First-principles data

the gas-phase oxidative addition RhCp + H2S → RhHCp(SH); PBE0-D3(BJ)//ωB97X-D3(BJ) (remark: the same calculation in ωB97M-V missed its lab check on transition metals' reaction enthalpies); reaction enthalpy at 298 K -200.5 kJ/mol
the gas-phase insertion SiBr4 + SiHCl → SiHBrClSiBr3; CCSD(T)//ωB97X-D3(BJ); reaction enthalpy at 298 K -199.8 kJ/mol
gas-phase ligand exchange Ta(N(CH3)2)5 + AlH(CH3)2 → TaH(N(CH3)2)4 + Al(N(CH3)2)(CH3)2; PW6B95-D3(BJ)//ωB97X-D3(BJ) (remark: not checked against measurements); reaction enthalpy at 298 K -25.7 kJ/mol
protonolysis reaction Ti(CH<sub>3</sub>)Cl<sub>3</sub> + HN(CH<sub>3</sub>)<sub>2</sub> → Ti(N(CH<sub>3</sub>)<sub>2</sub>)Cl<sub>3</sub> + CH<sub>4</sub> in the gas phase; PBE0-D3(BJ)//ωB97X-D3(BJ) (remark: the same calculation in ωB97M-V missed its lab check on transition metals' reaction enthalpies); reaction enthalpy at 298 K -129.3 kJ/mol
gas-phase protolysis Ni(tmeda)Cl2 + CH3CH(CH3)OH → Ni(CH3CH(CH3)O)(tmeda)Cl + HCl, tmeda: tetramethylethylenediamine; PW6B95-D3(BJ)//ωB97X-D3(BJ) (remark: the same calculation in ωB97M-V missed its lab check on transition metals' reaction enthalpies); reaction enthalpy at 298 K 95.1 kJ/mol
the gas-phase protolysis MoCp2Cl2 + N2H4 → Mo(NH2NH)CpCl2 + CpH; r2SCAN-D4//ωB97X-D3(BJ) (remark: the same calculation in ωB97M-V missed its lab check on transition metals' reaction enthalpies); reaction enthalpy at 298 K 2.1 kJ/mol
the gas-phase ligand exchange Ta(CH3O)5 + SiH3N(CH3)2 → Ta(N(CH3)2)(CH3O)4 + SiH3OCH3; r2SCAN-D4//ωB97X-D3(BJ) (remark: not checked against measurements); reaction enthalpy at 298 K 8.4 kJ/mol
protolysis reaction Co(CH2CHCH2)(CO)3(g) + (CH3)2NNH2(g) → Co(CH3N(CH3)NH)(CO)3(g) + CH3CHCH2(g); r2SCAN-D4//ωB97X-D3(BJ) (remark: the same calculation in ωB97M-V missed its lab check on transition metals' reaction enthalpies); reaction enthalpy at 298 K 15.1 kJ/mol
the gas-phase reaction MoO2Br2 + Si(NH2)(OSiH3)3 → MoO(OSi(OSiH3)3)(NH2)Br2, second reactant: a molecular model of an amino group on oxide; surface modeled: silicon oxynitride; PBE0-D3(BJ)//ωB97X-D3(BJ) (remark: not checked against measurements; the new group bends back onto the metal, which a surface may not allow); reaction enthalpy at 298 K -50.3 kJ/mol
protolytic ligand exchange Nb(N(CH<sub>3</sub>)<sub>2</sub>)5 + H<sub>2</sub>O<sub>2</sub> → Nb(N(CH<sub>3</sub>)<sub>2</sub>)4(OOH) + HN(CH<sub>3</sub>)<sub>2</sub> in the gas phase; r2SCAN-D4//ωB97X-D3(BJ) (remark: the same calculation in ωB97M-V missed its lab check on transition metals' reaction enthalpies); reaction enthalpy at 298 K -82.7 kJ/mol
the gas-phase abstraction Ga(CH3)3 + F → Ga(CH2)(CH3)2 + HF; PBE0-D3(BJ)//ωB97X-D3(BJ); reaction enthalpy at 298 K -145.5 kJ/mol
gas-phase reaction Ga(C<sub>2</sub>H<sub>5</sub>)I<sub>2</sub> + HI → GaI<sub>3</sub> + C<sub>2</sub>H<sub>6</sub>; CCSD(T)//ωB97X-D3(BJ); reaction enthalpy at 298 K -117.8 kJ/mol
the gas-phase protolysis RuCl2(CO)3 + CH3OH → Ru(CH3O)Cl(CO)3 + HCl; PBE0-D3(BJ)//ωB97X-D3(BJ) (remark: the same calculation in ωB97M-V missed its lab check on transition metals' reaction enthalpies); reaction enthalpy at 298 K 56.1 kJ/mol
gas-phase ligand-exchange reaction AlH<sub>2</sub>(C<sub>2</sub>H<sub>5</sub>) + SiH<sub>4</sub> → AlH<sub>3</sub> + SiH<sub>3</sub>CH<sub>2</sub>CH<sub>3</sub>; PW6B95-D3(BJ)//ωB97X-D3(BJ) (remark: not checked against measurements); reaction enthalpy at 298 K -2.2 kJ/mol
gas-phase protolysis Pt(CH3)2(cod) + (CH3)3CNH2 → Pt((CH3)3CNH)(CH3)(cod) + CH4, cod: 1,5-cyclooctadiene; r2SCAN-D4//ωB97X-D3(BJ) (remark: the same calculation in ωB97M-V missed its lab check on transition metals' reaction enthalpies); reaction enthalpy at 298 K -9.0 kJ/mol
gas-phase reaction SiCl<sub>3</sub>F + HF → SiCl<sub>2</sub>F<sub>2</sub> + HCl; CCSD(T)//ωB97X-D3(BJ); reaction enthalpy at 298 K -57.4 kJ/mol